{"formula": "O_i at the 52.2° Σ75 (3 -4 0)/(2 -11 10) asymmetric GB in RuAl (CsCl type)", "case": "rank 66 among 127 sites, lowest MLIP energy first, solute density 0.75 nm⁻²", "xc": "DFT-r2SCAN", "remark": "not checked against measurements", "segregation energy with the solute's ground-state site in bulk RuAl taken as zero (negative when bound) [eV]": 0.20}